An ultrathin sheet of Hf<sub>3</sub>SSe<sub>2</sub>Te<sub>3</sub> was studied in mTASK, where its ionization energy equals 4.53 eV.
A gallium substitutional on boron (Ga<sub>B</sub>) (site 4 of 4) in W<sub>3</sub>CrB<sub>4</sub> [P1, No. 1] (1 out of 16) was studied in PBEsol, where its near-Fermi-level density of states (DOS, window half-width ≈ 0.4 eV) equals 0.425 states/eV per atom.
A bismuth substitutional on tellurium (Bi<sub>Te</sub>) (site 4 of 4) in Ge<sub>7</sub>S<sub>2</sub>SeTe<sub>4</sub> [Cm, No. 8] (1 out of 12) was studied in PET-OMAD-S (machine-learned potential) (remark: doubtful: the cells may differ in a second way, such as a distortion that only some of them made, so their differences needn't come from the stated change), where its substitutional energy equals 1.08 eV.
A neutral aluminum vacancy defect (Vac<sub>Al</sub>) in Sc<sub>3</sub>In<sub>2</sub>Al [P4/mmm, No. 123] (24-atom supercell, elemental reference states) was studied in PBEsol, where its energy of formation equals 2.19 eV.
Within r2SCAN+D4, Cu<sub>2</sub>SiS<sub>3</sub> [Imm2, No. 44] (remark: doubtful) is found to have a hole conductivity effective mass (directional harmonic mean) of 1.187 mₑ.
Pt<sub>2</sub>Au<sub>2</sub>Cu<sub>3</sub> [P-1, No. 2] was studied in MACE-MPA-0 (machine-learned potential), where its V/N equals 14.9 Å³ per atom.
Sc₈P₂TeSeS₄ [C2/m, #12] was studied in r²SCAN, where its computed E<sub>g</sub> equals 0.00 eV.
The (100) surface of LaMnRuP2 [I-4m2] (4.0 Å film) was studied in HSE06, where its net spin moment equals 0.40 μ_B/atom.
Ca2Cu2Si [C2/c] was studied in PET-OMat-S (machine-learned potential), where its shear modulus (VRH average) equals 28.10 GPa, its Hill Young's modulus E<sub>H</sub> equals 72.31 GPa, its Poisson's ratio from the Hill-averaged bulk and shear moduli equals 0.286, its longitudinal sound speed in the polycrystalline material equals 4.878 km/s, its S-wave velocity of the polycrystalline material equals 2.669 km/s and its Debye temperature Θ<sub>D</sub> from the average sound velocity equals 327.4 K.
Within r2SCAN+D4, Sr4O2TeSe [Amm2] is found to have a hole conductivity effective mass (directional harmonic mean) of 0.491 mₑ.
Within HISS, a (010) slab of MgPb<sub>2</sub>SSe<sub>2</sub> [Imm2, No. 44] (8.8 Å slab) (remark: doubtful: it includes the strain energy of another functional's geometry) is found to have a γ<sub>surf</sub> of 0.26 J m⁻².
Within r²SCAN, CoAuIn [P3m1, No. 156] (remark: doubtful: it includes the strain energy of another functional's geometry) is found to have a heat of formation of 0.13 eV atom⁻¹.
Within r²SCAN, Sc2NiIn [P4/mmm] is found to have a length of lattice vector a of 3.213 angstrom, a c lattice constant of 7.350 angstrom, a D<sub>calc</sub> of 5.764 g cm⁻³, a mean nearest-neighbour distance of 2.835 angstrom and a shortest interatomic contact of 2.737 angstrom.
Within PBEsol, the (001) surface of LaPdSn2 [Cmcm] (4.6 Å film) is found to have a near-Fermi-level density of states (DOS, window half-width ≈ 0.2 eV) of 0.969 states/eV per atom.
La<sub>4</sub>Ni<sub>4</sub>Fe<sub>3</sub>RuAl<sub>8</sub> [I-42m, No. 121] was studied in PBEsol, where its D<sub>calc</sub> equals 6.093 g cm⁻³, its mean nearest-neighbour distance equals 2.556 angstrom, its length of lattice vector a equals 5.984 angstrom, its c lattice constant equals 19.41 angstrom, its Ru–neighbour distance averaged over the 4 closest atoms equals 2.455 angstrom and its Fe–neighbour distance averaged over the 4 closest atoms equals 2.410 angstrom.
Within HISS, a neutral tungsten-on-cobalt antisite (W<sub>Co</sub>) in W<sub>2</sub>Ru<sub>3</sub>Co<sub>3</sub> [P-6m2, No. 187] (simulation box of 24 atoms) is found to have a near-Fermi-level density of states (DOS, window half-width ≈ 0.4 eV) of 0.469 states/eV per atom.
Within PBEsol, CuHgInTe<sub>3</sub> [Cm, No. 8] (remark: without LO-TO splitting) is found to have a maximum zone-center phonon frequency (no LO-TO splitting) of 182 cm-1.
Neutral oxygen at an interstitial site (O<sub>i</sub>) in PtAu<sub>2</sub>Cu<sub>3</sub> [C2/m, No. 12] (simulation box of 36 atoms) was studied in r²SCAN, where its near-Fermi-level density of states (DOS, window half-width ≈ 0.4 eV) equals 0.320 states/eV per atom.
Rb2MnI6 [Fm-3m] was studied in PBEsol+U+SOC, where its net spin moment equals 0.39 μ_B/atom.
Within LDA, CuZnAs [F-43m, No. 216] is found to have a near-Fermi-level density of states (DOS, window half-width ≈ 0.4 eV) of 0.251 states/eV per atom.
A gallium substitutional on cadmium (Ga<sub>Cd</sub>) (3-fold site) in Cd<sub>3</sub>Tl<sub>2</sub>Sb<sub>3</sub> [P-1, No. 2] (1 out of 12) was studied in r²SCAN, where its computed HOMO-LUMO energy gap ΔE<sub>HL</sub> equals 0.000 eV.
Within LDA, a neutral magnesium vacancy defect (Vac<sub>Mg</sub>) (site 1 of 5) in CaMg<sub>14</sub>Zr [P4/mmm, No. 123] (32-atom supercell, elemental reference states) (remark: doubtful: it includes the strain energy of another functional's geometry) is found to have an energy of formation of 1.09 eV.
A (001) slab of NbRuP [Pnma, No. 62] (7.1 Å slab) was studied in LDA, where its near-Fermi-level density of states (DOS, window half-width ≈ 0.2 eV) equals 0.872 states/eV per atom.
A sulfur substitutional on arsenic (S<sub>As</sub>) (site 4 of 4) in Ga<sub>6</sub>AlAs<sub>7</sub> [I-4m2, No. 119] (1 out of 14) was studied in PBEsol, where its computed maximum gap around the Fermi energy equals 0.379 eV and its computed HOMO-LUMO energy gap ΔE<sub>HL</sub> equals 0.000 eV.